Simulation summary

Compound & Symmetry & Case & Functional & Remark & Result \\
\hline
rhombohedral AuVO3 & R-3, no. 148 & - & SCAN & - & calculated VBM–CBM gap 0.56 eV \\
Ta2Mn3Al & P4/mmm & -1.2% biaxial strain in the (110) plane & optB86b-vdW & - & mean density of states in a window of roughly ±0.2 eV centred on E_F 0.906 states/eV per atom; spin polarisation in the vicinity of the Fermi level -73.33 %; largest single-site spin moment (m_max) 0.850 Bohr magnetons; energy relative to the unstrained structure 4.637 meV atom⁻¹; avg. in-plane stress (+ = tension) -4.741 GPa \\
tetragonal Ta5Mn4Co & P4/mmm, no. 123 & 16 GPa & DFT-r2SCAN & - & average volume per atom 13.4 Å3/atom \\
orthorhombic PVO4 & Cmcm, no. 63 & - & MS1 & doubtful: it includes the strain energy of another functional's geometry & ΔE_f -1.95 eV atom⁻¹ \\
hexagonal Ti2Sn & P63/mmc, no. 194 & under biaxial strain of +1.2% in the (10-10) plane & r2SCAN+SOC & - & mean density of states in a window of roughly ±0.2 eV centred on E_F 0.503 states/eV per atom; energy relative to the unstrained structure 3.773 meV atom⁻¹; avg. in-plane stress (+ = tension) 2.739 GPa \\
monoclinic Pd3Au2Ga2 & C2/m, no. 12 & -3% [001] uniaxial strain & DFT-HSE06 & - & calculated VBM–CBM gap 0.00 eV \\
tetragonal Ti2Ru4Ni2B & I4/mmm, no. 139 & - & MACE-MPA-0 (machine-learned potential) & - & second-order elastic constant C44 75.14 GPa; Hill-averaged Poisson ratio 0.344; polycrystalline longitudinal elastic wave velocity v_l 5.990 km/s; shear sound speed (polycrystalline) 2.922 km/s; elastic Debye temperature θ_D 416.7 K \\
monoclinic Al8N4P2SbAs & Cm, no. 8 & - & DFT-r2SCAN & doubtful: the result may have an error that comes from the set-up or the analysis & mean distance between the Al site and its first-shell neighbors 2.108 angstrom \\
rhombohedral VSi3C4 & R3m, no. 160 & - & SevenNet-l3i5 (machine-learned potential) & - & lowest Γ-point phonon frequency excluding acoustic modes (imaginary reported as negative) 102.6 1/cm \\
tetragonal PtPd3Fe4 & I4/mmm, no. 139 & collinear AFM, moments changing sign from one (100) plane to the next & rMS-RPBEl & - & magnetic moment per atom 0.00 μB per atom \\
trigonal CaCd3Se2Te2 & P3m1, no. 156 & - & MS0 & - & average volume per atom 34.0 Å3/atom \\
trigonal InGa2TeSe2 & P3m1, no. 156 & - & DFT (LDA) & doubtful: the gap is so narrow that the bands may be crossed or inverted & calculated minimum vertical band gap 0.127 eV \\
In3Ga4P3Sb4 & R3m & +2.25% uniaxial strain along [0001] & DFT-r2SCAN & - & ⟨ε_⊥⟩ -0.469 % \\
tetragonal V2Si & I4/mmm, no. 139 & - & rSCAN & - & mean density of states in a window of roughly ±0.2 eV centred on E_F 0.511 states/eV per atom; mean carrier speed at the Fermi energy 3.584 10⁵ m/s \\
orthorhombic HfPtGe & Pnma, no. 62 & under biaxial strain of +1% in the (010) plane & DFT-HSE06 & - & calculated VBM–CBM gap 0.00 eV \\
monoclinic Ag2SbInTe4 & C2, no. 5 & - & DFT-HSE06 & - & mass per unit volume 5.569 g cm⁻³; average nearest-neighbor distance ⟨d_NN⟩ 2.834 angstrom; lattice constant a 9.330 angstrom; b-axis length 13.18 angstrom; length of lattice vector c 6.599 angstrom; angle β between the conventional lattice vectors a and c 135.0 deg \\
tetragonal PtAlIn & P4/nmm, no. 129 & - & DFT-r2SCAN & - & mean density of states in a window of roughly ±0.2 eV centred on E_F 0.367 states/eV per atom \\
orthorhombic Mn2B & Fddd, no. 70 & under biaxial strain of -1.5% in the (100) plane & DFT-r2SCAN & - & longest B–neighbour distance in the first coordination sphere 2.155 angstrom; lattice strain Δd/d_0 of the (100) planes 0.978 % \\
tetragonal V2Pd3 & I4/mmm, no. 139 & +1.5% [110] uniaxial strain & PET-MAD-S 1.6 (machine-learned potential) & - & energy relative to the unstrained structure 1.509 meV atom⁻¹; uniaxial stress σ (positive in tension) 2.296 GPa \\
monoclinic IrRhSi2 & P21/m, no. 11 & under biaxial strain of +0.5% in the (010) plane & SevenNet-l3i5 (machine-learned potential) & - & average volume per atom 14.2 Å3/atom \\
tetragonal ordered Ta0.5Nb0.5CoSi2 & P-4m2, no. 115 & - & SCAN+rVV10 & doubtful: it includes the strain energy of another functional's geometry & ΔE_f -0.22 eV atom⁻¹ \\
TiRh3 & Pm-3m & - & SCAN & doubtful: the k-mesh, or the interpolation on it, may be too coarse & mean density of states in a window of roughly ±0.2 eV centred on E_F 0.845 states/eV per atom \\
orthorhombic HfCuSi & Pnma, no. 62 & - & DFT-r2SCAN & - & average volume per atom 14.9 Å3/atom \\
rhombohedral SbAlO3 & R3m, no. 160 & - & SevenNet-0+D3(BJ) (machine-learned potential) & - & ΔE_f -2.17 eV atom⁻¹ \\
orthorhombic Mn4FePd3 & Pmmm, no. 47 & - & SevenNet-l3i5 (machine-learned potential) & without LO-TO splitting & highest-frequency Γ mode without LO–TO splitting 252 1/cm \\
Ba3GaO & Pm-3m & - & DFT-HSE06 & - & ΔE_f -1.20 eV atom⁻¹ \\
hexagonal MnP2 & P6/mmm, no. 191 & - & DFT-HSE06 & not the ground state; doubtful: it includes the strain energy of another functional's geometry & ΔE_f 0.50 eV atom⁻¹ \\
tetragonal Y2O2Te & I4/mmm, no. 139 & under biaxial strain of -1% in the (110) plane & rSCAN & - & average volume per atom 18.8 Å3/atom \\
rhombohedral ordered NaCdP0.5Sb0.5 & R3m, no. 160 & - & DFT (LDA) & doubtful: it includes the strain energy of another functional's geometry & ΔE_f -0.27 eV atom⁻¹ \\
tetragonal Co5Al & P4/mmm, no. 123 & - & DFT (LDA) & - & ΔE_f -0.09 eV atom⁻¹ \\
monoclinic Co2RuPd & P21/m, no. 11 & - & PET-OMat-S (machine-learned potential) & - & K_0 189 GPa \\
rhombohedral In7NAs6 & R3m, no. 160 & - & DFT-r2SCAN & - & lattice constant a 4.219 angstrom; length of lattice vector c 72.39 angstrom; mass per unit volume 5.658 g cm⁻³; average nearest-neighbor distance ⟨d_NN⟩ 2.539 angstrom; minimum first-shell distance around N 2.166 angstrom; longest N–neighbour distance in the first coordination sphere 2.166 angstrom \\